First-principles data

| Compound | Case | Method | Remark | Result |
|---|---|---|---|---|
| Al(CH3CH(CH2)CH3)(acac) adsorbed on Al/Rh-terminated RhAl(110) | acac: acetylacetonate | rev-vdW-DF2 | - | shortest bond from adsorbate Al to surface Rh 2.50 Å; shortest bond from adsorbate Al to surface Al 2.76 Å; shortest bond from adsorbate C to surface Rh 2.23 Å; shortest bond from adsorbate O to surface Al 1.87 Å; Al-C bond length within the adsorbate 1.97 Å; longest C-C bond length within the adsorbate 1.54 Å |
| Al(CH3)2F adsorbed on Rh(111) | - | rev-vdW-DF2 | some starts fell apart, so it may be short-lived | shortest bond from adsorbate Al to surface Rh 2.45 Å; shortest bond from adsorbate C to surface Rh 2.18 Å; longest Al-C bond length within the adsorbate 2.29 Å; Al-F bond length within the adsorbate 1.67 Å |